First-principles data

With DFT-r2SCAN, we obtain for a neutral P_As center (site 2 of 5) in Al2Ga6P3As5 (Pm) (32-atom cell) a computed max. energy gap near E_F of 1.512 eV and a computed occupied-unoccupied gap of 1.512 eV.
With r2SCAN+D3(BJ)-ATM, we obtain for K3PdH5 (P4/mbm) a computed max. energy gap near E_F of 3.310 eV and a computed occupied-unoccupied gap of 3.310 eV.
With optB88-vdW, we obtain for a Lu_Ba center (site 1 of 2) in ZnBa2O3 (C2/c) (1 in 8) a computed max. energy gap near E_F of 2.676 eV and a computed occupied-unoccupied gap of 0.000 eV.
With optB86b-vdW, we obtain for a Se_S center in a sheet of zirconium(IV) sulfide (2.08% Se) a computed max. energy gap near E_F of 1.185 eV and a computed occupied-unoccupied gap of 1.185 eV.
With DD-RSH-CAM, we obtain for Mg3Ca4H14 (P-62m) a computed max. energy gap near E_F of 4.962 eV and a computed occupied-unoccupied gap of 4.962 eV.
Calculations on a neutral S-on-Se antisite (site 5 of 5) in Sn4Ge4SSe7 (Pm) (32-atom cell) with DD-r2SCANH yield a computed max. energy gap near E_F of 1.153 eV and a computed occupied-unoccupied gap of 1.153 eV.
Calculations on a neutral V_W center (next to 6 S) in MoW3S6Se2 (P-6m2) (36-atom cell) with DFT-r2SCAN yield a computed max. energy gap near E_F of 0.533 eV and a computed occupied-unoccupied gap of 0.533 eV.
With DFT-HSE06, we obtain for a neutral As_P center in Al3GaPAs3 (Amm2) (64-atom cell) a computed max. energy gap near E_F of 2.059 eV and a computed occupied-unoccupied gap of 2.059 eV.
With DFT-HSE06, we obtain for a Si_Ga center in Al3GaBAs5 (R3m) (1 in 4) a computed max. energy gap near E_F of 1.022 eV and a computed occupied-unoccupied gap of 0.000 eV.
With DD-r2SCANH, we obtain for InScFr2Cl6 (Fm-3m) a computed max. energy gap near E_F of 4.864 eV and a computed occupied-unoccupied gap of 4.864 eV.
With DFT-r2SCAN, we obtain for Se substituting for Cl in Fr2SiCl6 (Fm-3m) (1 in 24) a computed max. energy gap near E_F of 2.349 eV.
With GW (G₀W₀@r2SCAN), we obtain for a S_O center (site 3 of 7) in HgSrAs2O7 (P-1) (7.14% S) a computed max. energy gap near E_F of 3.152 eV and a computed occupied-unoccupied gap of 3.152 eV.